Simulation summary

Q: What does RPBE give for interfacial Cl in the Ir(111)/bcc-Ta(110) coincidence-lattice supercell (areal solute density 1/0.77 nm⁻², commensurate 6:5 surface cells, θ = 19.5°, ε(Ta) = 0.8%, -1.3%) (remark: not checked against measurements; an idealized interface, with no sites tried inside the Ta)?
A: The solute binding energy at the most stable site relative to a substitutional site in bulk Ir, negative if bound is -1.74 eV.